{"formula": "W", "sg": "Im-3m", "case": "Co on W's site", "xc": "RPBE on r2SCAN geometries", "remark": "not checked against measurements", "dissolution energy of Co, referenced to bulk Co [eV]": 1.00}
{"formula": "extra La atom in PSG with P:Si = 1:8", "case": "charge +2, Fermi level at mid-gap, mean over cells' lowest sites", "xc": "r2SCAN+rVV10 on r2SCAN geometries", "remark": "not checked against measurements; the glass is a bond-switching model; an electronic state is unsure", "E_sol (ref. bulk La) [eV]": -1.38, "E_sol (ref. free La atom) [eV]": -5.60}
{"formula": "an extra Ru atom in hydrogenated amorphous silicon, with 10% H", "case": "charge +1, Fermi level at mid-gap, mean over cells' lowest sites", "xc": "HSE06 on r2SCAN geometries", "remark": "not checked against measurements; a learned potential made the glass; an electronic state is unsure; charge or spin leaves the guest in some cells; the glass settled further in some cells", "E_sol (ref. free Ru atom) [eV]": -5.66}
{"formula": "hydrogenated amorphous Si network (H12Si108) in which 10% of the atoms are H", "case": "one CH4 molecule, at one cell's lowest site, centred 2.09 Å from the nearest atom of the undisturbed glass, closest contact H to H 2.06 Å", "xc": "rev-vdW-DF2 on r2SCAN+rVV10 geometries", "remark": "not checked against measurements; a learned potential made the glass", "binding energy of the dissolved species in the host (free gas as zero, negative if bound) [eV]": 0.24}
{"formula": "germanium interstitial in amorphous SiO2", "case": "charge +2, Fermi level at mid-gap, mean over cells' lowest sites", "xc": "HSE06 on r2SCAN geometries", "remark": "not checked against measurements; a learned potential made the glass", "E_sol (ref. free Ge atom) [eV]": -0.44}
{"formula": "CoSi2", "sg": "Fm-3m", "case": "Mn on Co's site", "xc": "RPBE on r2SCAN geometries", "remark": "not checked against measurements", "Mn impurity formation energy, referenced to bulk Mn and bulk Co [eV]": 1.27}
{"formula": "Si22C22O33H66 model of organosilicate glass (SiCOH) with a methyl-to-silicon ratio of 1", "case": "one H2 molecule, at one cell's lowest site, centred 2.7 Å from the nearest atom of the undisturbed glass, closest contact H to H 2.46 Å", "xc": "r2SCAN on r2SCAN+rVV10 geometries", "remark": "not checked against measurements; the glass is a bond-switching model", "binding energy of the dissolved species in the host (free gas as zero, negative if bound) [eV]": -0.04}
{"formula": "an extra Mg atom in amorphous Ta2O5", "case": "charge +2, Fermi level at mid-gap, mean over cells' lowest sites", "xc": "r2SCAN", "remark": "not checked against measurements; a learned potential made the glass", "E_sol (ref. bulk Mg) [eV]": -4.67, "E_sol (ref. free Mg atom) [eV]": -6.38}
{"formula": "TiAl", "sg": "P4/mmm", "case": "F trapped at a vacancy of Ti, F next to 4 Ti, one Al atom moved from its own site to a site of Ti, including the vacancy's formation, F taken from HF with release of H2, removed Ti referred to the pure element", "xc": "r2SCAN+rVV10 on rescaled r2SCAN geometries", "remark": "not checked against measurements; run without spin, though r2SCAN would give the crystal moments", "solution energy E_sol excluding zero-point energy [eV]": 1.73, "E_sol incl. r2SCAN ZPE [eV]": 1.67}
{"formula": "TiN", "sg": "Fm-3m, cubic", "case": "aluminum on the titanium site (Al_{Ti}), rich limits set by the pure elements or spontaneous vacancies, ignoring other compounds", "xc": "RPBE on r2SCAN geometries", "remark": "not checked against measurements", "dissolution energy of Al from bulk Al (Ti-rich) [eV]": 0.59, "dissolution energy of Al from bulk Al (N-rich) [eV]": -1.17}
{"formula": "one extra Mg atom in amorphous SiC:H containing 42% H", "case": "charge 0, mean over cells' lowest sites", "xc": "r2SCAN", "remark": "not checked against measurements; the glass is a bond-switching model", "E_sol (ref. bulk Mg) [eV]": 0.91, "E_sol (ref. free Mg atom) [eV]": -0.80}
{"formula": "Ru2Al3", "sg": "I4/mmm, tetragonal", "case": "N at a vacancy trap on the Al sublattice, the lowest of the inequivalent Al sites, N next to 1 Al and 4 Ru, including the vacancy's formation, N taken from N2 gas, removed Al referred to the pure element", "xc": "PBEsol on rescaled r2SCAN geometries", "remark": "not checked against measurements", "solution energy E_sol excluding zero-point energy [eV]": 2.53, "E_sol incl. r2SCAN ZPE [eV]": 2.54}